1. Co1 Mn1 (Pm-3m): DFT (r2SCAN) B0 206 GPa
2. AgHg2InS4 (I-42m): r2SCAN+rVV10 B0 62 GPa
3. Mo1 V1 Zr1 (Imma): DFT (r2SCAN) B0 166 GPa
4. In1 Ir1 Lu2 (Fm-3m): DFT (r2SCAN) B0 110 GPa